Computed values

With optB86b-vdW, we obtain for a parallel bilayer of CdCl2 on GaSe in AbbA CaB stacking (sites lettered from the bottom, anions in capitals, strained to a common lattice) (remark: not checked against measurements; sensitive to the choice of valence shells) a ΔE_stack (reference: AbbA BcA) of -1.09 meV per unit cell and an interlayer distance between facing atomic planes of 3.108 Å.